| Compound | Symmetry | System | Theory | Remark | Result | lab value |
|---|---|---|---|---|---|---|
| NiMn$_2$Cr | #225 | (001) plane strained biaxially by +2.4% | DFT (PBEsol) | doubtful | volumetric mass density 7.997 g/cm^3; average nearest-neighbor distance 2.461 Å; shortest Mn nearest-neighbour distance 2.461 Å; maximum first-shell Mn–neighbour separation r$_{max}$ 2.461 Å; relative change in the (001) interplanar spacing -2.894 % | - |
| HgNaSbSe$_4$ | #82 | - | r2SCAN meta-GGA | - | volumetric mass density 4.726 g/cm^3; average nearest-neighbor distance 2.579 Å; cell parameter a 6.746 Å; lattice parameter c 10.21 Å; average Se-site bond length (3 nearest neighbors) 2.685 Å | - |
| BaCa3O4 | Cmmm | - | HSE06 hybrid DFT | - | volumetric mass density 4.262 g/cm^3; average nearest-neighbor distance 2.452 Å; cell parameter a 7.104 Å; unit-cell parameter b 10.01 Å; lattice parameter c 3.523 Å; mean Ca–neighbor distance (6 nearest neighbors) 2.470 Å | - |
| PbSi$_6$C | #111 | - | r2SCAN meta-GGA | - | volumetric mass density 4.255 g/cm^3; average nearest-neighbor distance 2.168 Å; cell parameter a 5.396 Å; lattice parameter c 5.196 Å; average Pb-site bond length (4 nearest neighbors) 2.549 Å | - |
| ZnPd$_6$Y | #123 | - | r2SCAN meta-GGA | - | volumetric mass density 10.35 g/cm^3; average nearest-neighbor distance 2.750 Å; cell parameter a 4.033 Å; lattice parameter c 7.817 Å; average Zn-site bond length (12 nearest neighbors) 2.762 Å | - |
| Cu$_2$SrGeS$_2$Se$_2$ | #5 | - | r2SCAN meta-GGA | - | volumetric mass density 4.674 g/cm^3; average nearest-neighbor distance 2.372 Å; cell parameter a 10.53 Å; unit-cell parameter b 6.299 Å; lattice parameter c 7.381 Å; angle between the a and c axes of the conventional cell 132.3 degrees | - |
| AuNiO2 | P63/mmc | - | r2SCAN meta-GGA | - | volumetric mass density 10.48 g/cm^3; average nearest-neighbor distance 1.984 Å; cell parameter a 2.956 Å; lattice parameter c 12.04 Å; average Ni-site bond length (6 nearest neighbors) 1.968 Å | - |
| MgBaSi$_3$ | #119 | - | r2SCAN meta-GGA | - | volumetric mass density 3.633 g/cm^3; average nearest-neighbor distance 2.812 Å; cell parameter a 4.466 Å; lattice parameter c 11.27 Å; mean first-shell distance ⟨R⟩ for the Si site 2.670 Å | - |
| KTlF$_2$ | #166 | - | HSE06 hybrid DFT | - | volumetric mass density 5.578 g/cm^3; average nearest-neighbor distance 2.729 Å; cell parameter a 3.872 Å; lattice parameter c 19.36 Å; average Tl-site bond length (6 nearest neighbors) 2.816 Å | - |
| ZnAu$_2$SiS$_2$Se$_2$ | #5 | - | HSE06 hybrid DFT | - | volumetric mass density 6.526 g/cm^3; average nearest-neighbor distance 2.290 Å; cell parameter a 13.13 Å; unit-cell parameter b 5.182 Å; lattice parameter c 5.651 Å; angle between the a and c axes of the conventional cell 110.1 degrees | - |
| InAlSi$_2$S$_6$ | #8 | - | rVV10 | - | volumetric mass density 3.002 g/cm^3; average nearest-neighbor distance 2.243 Å; cell parameter a 12.22 Å; unit-cell parameter b 3.522 Å; lattice parameter c 10.04 Å; angle between the a and c axes of the conventional cell 90.97 degrees | - |
| PdIn | R-3m | - | r2SCAN meta-GGA | - | volumetric mass density 10.53 g/cm^3; average nearest-neighbor distance 2.826 Å; mean Pd–neighbor distance (8 nearest neighbors) 2.830 Å | - |
| MgHgSe$_2$ | #156 | - | r2SCAN meta-GGA | - | volumetric mass density 5.689 g/cm^3; average nearest-neighbor distance 2.615 Å; cell parameter a 4.301 Å; lattice parameter c 13.95 Å; average Mg-site bond length (4 nearest neighbors) 2.594 Å | - |
| ZrCu$_2$As$_2$ | #164 | - | r2SCAN meta-GGA | - | volumetric mass density 7.140 g/cm^3; average nearest-neighbor distance 2.465 Å; cell parameter a 3.946 Å; lattice parameter c 6.350 Å; average Zr-site bond length (6 nearest neighbors) 2.772 Å | - |
| AgScSnS4 | Imma | - | r2SCAN meta-GGA | - | volumetric mass density 4.259 g/cm^3; average nearest-neighbor distance 2.524 Å; cell parameter a 7.576 Å; unit-cell parameter b 7.636 Å; lattice parameter c 10.78 Å; average Sc-site bond length (6 nearest neighbors) 2.599 Å | - |
| HfSn3S6Te2 | P3m1 | - | r2SCAN+D3(BJ) | - | volumetric mass density 5.447 g/cm^3; average nearest-neighbor distance 2.630 Å; cell parameter a 3.741 Å; lattice parameter c 24.70 Å; average Hf-site bond length (3 nearest neighbors) 2.523 Å | - |
| Ag$_2$Se | #63 | - | r2SCAN meta-GGA | - | volumetric mass density 7.122 g/cm^3; average nearest-neighbor distance 2.556 Å; cell parameter a 4.700 Å; unit-cell parameter b 7.778 Å; average Se-site bond length (5 nearest neighbors) 2.603 Å | Ag2Se (naumannite, P212121): density = 8.24 g/cm³ (calculated from X-ray cell) |
| V5Ga | Cmmm | - | r2SCAN meta-GGA | - | volumetric mass density 6.700 g/cm^3; average nearest-neighbor distance 2.527 Å; cell parameter a 4.254 Å; lattice parameter c 3.081 Å; average Ga-site bond length (14 nearest neighbors) 2.783 Å | - |
| IrNiLa$_2$ | #8 | - | r2SCAN meta-GGA | - | volumetric mass density 7.827 g/cm^3; average nearest-neighbor distance 2.738 Å; mean Ir–neighbor distance (3 nearest neighbors) 2.407 Å; mean Ni–neighbor distance (3 nearest neighbors) 2.407 Å | - |
| W3Te5O | Cm | - | r2SCAN+rVV10 | - | volumetric mass density 9.166 g/cm^3; average nearest-neighbor distance 2.429 Å; cell parameter a 5.901 Å; unit-cell parameter b 10.21 Å; lattice parameter c 7.454 Å; angle between the a and c axes of the conventional cell 103.4 degrees | - |
| Pb4GeSn3 | P-43m | - | r2SCAN meta-GGA | - | volumetric mass density 7.064 g/cm^3; average nearest-neighbor distance 2.838 Å; cell parameter a 6.662 Å; average Pb-site bond length (4 nearest neighbors) 2.886 Å | - |
| VGeBi | #107 | - | r2SCAN meta-GGA | - | volumetric mass density 9.437 g/cm^3; average nearest-neighbor distance 2.656 Å; cell parameter a 3.407 Å; lattice parameter c 10.08 Å; average Bi-site bond length (10 nearest neighbors) 3.139 Å | - |
| Nb4SiGeC2 | P-6m2 | - | r2SCAN meta-GGA | - | volumetric mass density 7.282 g/cm^3; average nearest-neighbor distance 2.330 Å; cell parameter a 3.247 Å; lattice parameter c 12.39 Å; average Si-site bond length (12 nearest neighbors) 2.951 Å | - |
| RbK4AuAs2 | R-3m | - | r2SCAN meta-GGA | - | volumetric mass density 3.766 g/cm^3; average nearest-neighbor distance 3.087 Å; cell parameter a 5.723 Å; lattice parameter c 27.45 Å; mean first-shell distance ⟨R⟩ for the As site 2.495 Å | - |
| ZnPb$_2$I$_6$ | #162 | - | HSE06+D3 | - | volumetric mass density 5.577 g/cm^3; average nearest-neighbor distance 2.963 Å; cell parameter a 7.740 Å; lattice parameter c 7.122 Å; average Zn-site bond length (6 nearest neighbors) 2.888 Å | - |
| AlAu$_2$Mg | #225 | - | r2SCAN meta-GGA | - | volumetric mass density 11.13 g/cm^3; average nearest-neighbor distance 2.783 Å; cell parameter a 6.428 Å; average Mg-site bond length (8 nearest neighbors) 2.783 Å | - |
| Pt5RuGe2Si | Amm2 | - | DFT (PBEsol) | - | volumetric mass density 15.48 g/cm^3; average nearest-neighbor distance 2.457 Å; cell parameter a 3.675 Å; unit-cell parameter b 10.40 Å; lattice parameter c 7.015 Å; average Ru-site bond length (11 nearest neighbors) 2.764 Å | - |
| GaAl$_3$In$_4$O$_{12}$ | #2 | - | HSE06 hybrid DFT | - | volumetric mass density 6.707 g/cm^3; average nearest-neighbor distance 1.956 Å; cell parameter a 5.064 Å; unit-cell parameter b 5.256 Å; lattice parameter c 7.459 Å; average In-site bond length (8 nearest neighbors) 2.338 Å | - |
| GaSc$_2$YN$_4$ | #47 | - | HSE06 hybrid DFT | - | volumetric mass density 5.414 g/cm^3; average nearest-neighbor distance 2.204 Å; cell parameter a 3.179 Å; unit-cell parameter b 4.648 Å; lattice parameter c 6.321 Å; average Ga-site bond length (6 nearest neighbors) 2.205 Å | - |
| NiAs-type VS | - | - | r2SCAN meta-GGA | - | volumetric mass density 5.207 g/cm^3; average nearest-neighbor distance 2.379 Å; cell parameter a 3.176 Å; lattice parameter c 6.062 Å; average V-site bond length (6 nearest neighbors) 2.379 Å | density = 4.89 g/cm³ (hexagonal, theoretical density), a = 3.36, c = 5.81 Å (NiAs type (B8)) |
| AlGaP$_2$ | #115 | - | r2SCAN meta-GGA | - | volumetric mass density 3.233 g/cm^3; average nearest-neighbor distance 2.365 Å; cell parameter a 3.864 Å; lattice parameter c 5.457 Å; shortest Ga nearest-neighbor distance 2.367 Å | - |
| Rb3SbTe3 | R3m | - | DFT (PBEsol) | - | volumetric mass density 4.376 g/cm^3; average nearest-neighbor distance 3.136 Å; cell parameter a 11.63 Å; lattice parameter c 7.392 Å; average Rb-site bond length (7 nearest neighbors) 3.754 Å | - |